Computed values

tetragonal HfTaN (space group P4/nmm) by r2SCAN -> stiffness matrix element C11 350 GPa, stiffness matrix element C12 142 GPa, stiffness matrix element C13 180 GPa, stiffness matrix element C33 442 GPa, stiffness matrix element C44 129 GPa, stiffness matrix element C66 150 GPa
tetragonal V4Co5Sb5 (space group I-4) by r2SCAN -> stiffness matrix element C16 0.6 GPa
Y6AsS5 (space group C2/m) by r2SCAN -> stiffness matrix element C11 160 GPa, stiffness matrix element C12 52.6 GPa, stiffness matrix element C13 74.0 GPa, stiffness matrix element C22 161 GPa, stiffness matrix element C23 74.4 GPa, stiffness matrix element C33 138 GPa
monoclinic CoIr (space group C2/m) by r2SCAN -> stiffness matrix element C11 432 GPa, stiffness matrix element C12 168 GPa, stiffness matrix element C13 176 GPa, stiffness matrix element C22 487 GPa, stiffness matrix element C23 184 GPa, stiffness matrix element C33 425 GPa
C3H10CaCl2N2O4 (space group P-1) by r²SCAN+rVV10 -> stiffness matrix element C44 13.5 GPa, stiffness matrix element C55 10.1 GPa, stiffness matrix element C66 12.2 GPa, stiffness matrix element C14 -0.5 GPa, stiffness matrix element C15 2.6 GPa, stiffness matrix element C16 -5.9 GPa
cubic Ca2P (space group Fm-3m) by r²SCAN+rVV10 -> stiffness matrix element C11 118 GPa, stiffness matrix element C12 15.2 GPa, stiffness matrix element C44 21.9 GPa
tetragonal Sr2Ag3Zn4Sn (space group P-4m2) by r2SCAN -> stiffness matrix element C11 82.8 GPa, stiffness matrix element C12 32.4 GPa, stiffness matrix element C13 53.3 GPa, stiffness matrix element C33 80.4 GPa, stiffness matrix element C44 15.6 GPa, stiffness matrix element C66 10.7 GPa
Sc4SbTe4 (space group C2/m) by r²SCAN+rVV10 -> stiffness matrix element C46 -6.5 GPa
rhombohedral CrZr3S8 (space group R-3m) by r²SCAN+rVV10 -> stiffness matrix element C11 114 GPa, stiffness matrix element C12 30.5 GPa, stiffness matrix element C13 19.5 GPa, stiffness matrix element C33 36.2 GPa, stiffness matrix element C44 2.0 GPa, stiffness matrix element C14 -0.1 GPa
triclinic C11H12O5S (space group P-1) by r²SCAN+rVV10 -> stiffness matrix element C11 21.0 GPa, stiffness matrix element C12 10.5 GPa, stiffness matrix element C13 11.8 GPa, stiffness matrix element C22 38.5 GPa, stiffness matrix element C23 12.8 GPa, stiffness matrix element C33 18.0 GPa
La4BiAs2 (space group Cmcm) by r²SCAN+rVV10 -> stiffness matrix element C44 22.5 GPa, stiffness matrix element C55 28.5 GPa, stiffness matrix element C66 44.0 GPa
monoclinic CaLaCrMoO6 (space group Pc) by r²SCAN+U -> stiffness matrix element C46 -2.6 GPa
YFeCoP2 (space group I-4m2) by r2SCAN -> stiffness matrix element C11 295 GPa, stiffness matrix element C12 64.8 GPa, stiffness matrix element C13 80.5 GPa, stiffness matrix element C33 196 GPa, stiffness matrix element C44 116 GPa, stiffness matrix element C66 44.8 GPa
monoclinic CaY2HfP4 (space group P2/m) by r2SCAN -> stiffness matrix element C11 176 GPa, stiffness matrix element C12 43.7 GPa, stiffness matrix element C13 57.1 GPa, stiffness matrix element C22 170 GPa, stiffness matrix element C23 56.6 GPa, stiffness matrix element C33 159 GPa
monoclinic CrSbO5 (space group C2/c) by r²SCAN+U -> stiffness matrix element C11 75.2 GPa, stiffness matrix element C12 60.0 GPa, stiffness matrix element C13 34.7 GPa, stiffness matrix element C22 123 GPa, stiffness matrix element C23 38.5 GPa, stiffness matrix element C33 197 GPa
triclinic CuNiF5 (space group P-1) by r²SCAN+U -> stiffness matrix element C24 -2.7 GPa, stiffness matrix element C25 -2.8 GPa, stiffness matrix element C26 -11.0 GPa, stiffness matrix element C34 0.0 GPa, stiffness matrix element C35 -26.8 GPa, stiffness matrix element C36 -7.0 GPa
rhombohedral lanthanum nickel manganese oxide (space group R-3) by r²SCAN+U -> stiffness matrix element C15 21.5 GPa
triclinic UH12C8O6 (space group P-1) by r²SCAN+rVV10 -> stiffness matrix element C44 76.3 GPa, stiffness matrix element C55 15.9 GPa, stiffness matrix element C66 13.1 GPa, stiffness matrix element C14 -17.0 GPa, stiffness matrix element C15 3.6 GPa, stiffness matrix element C16 -2.3 GPa
Ti3Pt3Zn2 (space group Immm) by r2SCAN -> stiffness matrix element C11 319 GPa, stiffness matrix element C12 120 GPa, stiffness matrix element C13 148 GPa, stiffness matrix element C22 258 GPa, stiffness matrix element C23 155 GPa, stiffness matrix element C33 212 GPa
monoclinic RhIrTe4 (space group P2/m) by r²SCAN+rVV10 -> stiffness matrix element C44 29.6 GPa, stiffness matrix element C55 25.2 GPa, stiffness matrix element C66 25.0 GPa, stiffness matrix element C15 0.5 GPa, stiffness matrix element C25 -11.2 GPa, stiffness matrix element C35 12.1 GPa
monoclinic Y6SnSe3S2 (space group C2/m) by r2SCAN -> stiffness matrix element C44 80.0 GPa, stiffness matrix element C55 39.6 GPa, stiffness matrix element C66 32.3 GPa, stiffness matrix element C15 21.1 GPa, stiffness matrix element C25 -10.6 GPa, stiffness matrix element C35 -10.1 GPa
orthorhombic CaMg2WN4 (space group Pmn21) by r2SCAN -> stiffness matrix element C11 200 GPa, stiffness matrix element C12 115 GPa, stiffness matrix element C13 95.8 GPa, stiffness matrix element C22 163 GPa, stiffness matrix element C23 72.0 GPa, stiffness matrix element C33 147 GPa
monoclinic La4CoSn2 (space group P21/m) by r2SCAN -> stiffness matrix element C44 30.6 GPa, stiffness matrix element C55 21.1 GPa, stiffness matrix element C66 13.1 GPa, stiffness matrix element C15 12.4 GPa, stiffness matrix element C25 4.9 GPa, stiffness matrix element C35 -3.6 GPa
tetragonal LiAgHgI4 (space group I-4) by r²SCAN+rVV10 -> stiffness matrix element C16 -0.4 GPa
triclinic ReSi2O3(PO4)3 (space group P-1) by r2SCAN -> stiffness matrix element C44 22.6 GPa, stiffness matrix element C55 56.2 GPa, stiffness matrix element C66 57.0 GPa, stiffness matrix element C14 5.2 GPa, stiffness matrix element C15 -16.9 GPa, stiffness matrix element C16 -2.5 GPa
triclinic C4H6Cl2N2OV (space group P-1) by r²SCAN+rVV10 -> stiffness matrix element C11 17.5 GPa, stiffness matrix element C12 5.0 GPa, stiffness matrix element C13 9.6 GPa, stiffness matrix element C22 21.5 GPa, stiffness matrix element C23 11.3 GPa, stiffness matrix element C33 24.3 GPa
monoclinic Sc6AsN2S3 (space group C2/m) by r2SCAN -> stiffness matrix element C44 107 GPa, stiffness matrix element C55 81.9 GPa, stiffness matrix element C66 80.6 GPa, stiffness matrix element C15 6.7 GPa, stiffness matrix element C25 -5.1 GPa, stiffness matrix element C35 1.0 GPa
LaTm3S6 (space group P21/m) by r2SCAN -> stiffness matrix element C46 -1.7 GPa
monoclinic Ca3Cu4Ga2 (space group C2/m) by r2SCAN -> stiffness matrix element C46 11.8 GPa
orthorhombic MnCo (space group Cmmm) by r2SCAN -> stiffness matrix element C11 235 GPa, stiffness matrix element C12 108 GPa, stiffness matrix element C13 123 GPa, stiffness matrix element C22 310 GPa, stiffness matrix element C23 34.4 GPa, stiffness matrix element C33 298 GPa
cryolite-type sodium hexafluorovanadate(III) by r²SCAN+U -> stiffness matrix element C11 84.6 GPa, stiffness matrix element C12 40.2 GPa, stiffness matrix element C13 29.4 GPa, stiffness matrix element C22 105 GPa, stiffness matrix element C23 32.1 GPa, stiffness matrix element C33 86.9 GPa
ScIrAu2 (space group P4/mmm) by r2SCAN -> stiffness matrix element C11 261 GPa, stiffness matrix element C12 137 GPa, stiffness matrix element C13 147 GPa, stiffness matrix element C33 250 GPa, stiffness matrix element C44 101 GPa, stiffness matrix element C66 43.9 GPa